[PBEsol ΔSCF on HSE06 geometries] model 2 of the GeO₂/Ge(001) interface, O atom (bonded to 2 Ge at 1.73 to 1.88 Å with an angle of 138°; 0.0 Å from the defect's centre; 4.4 Å into the amorphous GeO2 from the interface) at an O dangling bond (backed by one Ge) (charge -1; 4.4 Å into the amorphous GeO2 from the interface) in a stack (remark: atoms' shifts narrowly missed their lab check; one small model of the interface): O 1s chemical shift from the average binding energy in the bulk-like region of the amorphous GeO₂ in the absence of the defect = -1.44 eV, O 1s initial-state shift with respect to the average binding energy in the interior of the amorphous GeO₂ without the defect = -1.09 eV, core-hole relaxation contribution to the O 1s chemical shift vs. the defect-free a-GeO₂ interior average = -0.35 eV
[HSE06 ΔSCF on r²SCAN+rVV10 geometries] OH-terminated α-cristobalite SiO₂(101) bearing 4.9 single Si–OH groups per square nanometer, O atom (bonded to C and Al; accepting an H bond from O; one of 2 alike) of intact adsorbed Al(OEt)3, 0.61 nm⁻² coverage (remark: not checked against measurements): core-level O 1s binding-energy shift (relative to O bonded to C and Al in gaseous Al(OEt)3) = -0.45 eV
[r²SCAN ΔSCF on HSE06 geometries] all-amorphous HfO₂-on-SiO₂ stack, O atom (bonded to 3 Hf at 2.06 to 2.11 Å; 3.9 Å from the defect's centre; 2.1 Å into the amorphous HfO2 from the interface) at interstitial H (charge +1; 5.8 Å into the amorphous HfO2 from the interface) in a stack (remark: atoms' shifts narrowly missed their lab check; one small model of the interface): ΔEB(O 1s) relative to the same atom in the defect-free system = 0.00 eV
[LAK ΔSCF on r²SCAN geometries] amorphous In-Zn oxide (In:Zn = 1:5), hydroxyl's O at interstitial H (charge -1; with two electrons trapped on metals) (remark: a learned potential made the glass; without the cell's charged background, about 0.2 eV higher per unit of positive charge; most sites may ionize in a larger cell; some sites include a lasting rearrangement of the glass; most sites are probably less stable than at charge +1): O 1s BE shift vs. the defect-free film's O mean (average of 24 sites) = 1.23 eV, shift in O 1s core-electron binding energy (ΔCEBE) from the O average of the film without defects, minimum of 24 sites = 0.23 eV, O 1s core-level shift (CLS) from the mean O 1s BE of the defect-free film, maximum across 24 sites = 2.06 eV, chemical shift of the O 1s binding energy with respect to its average in the defect-free film, averaged over the 8 O atoms bound to 1 In and 2 Zn = 1.38 eV, O 1s BE shift vs. the defect-free film's O mean (average of the 3 sites with 2 Zn as bonded neighbors) = 0.77 eV, O 1s BE shift vs. the defect-free film's O mean (average of the 11 sites with 3 Zn as bonded neighbors) = 1.31 eV